Simulation summary

* Na₆TlSb₄ (No. 15): r2SCAN+rVV10 states at the Fermi level per eV per atom of its element (Tl 6s) 0.026, states at the Fermi level per eV per atom of its element (Tl 6p) 0.057, states at the Fermi level per eV per atom of its element (Sb 5s) 0.010, states at the Fermi level per eV per atom of its element (Sb 5p) 0.12
* PdF₂ (No. 61): HSE06 computed band gap 2.7 eV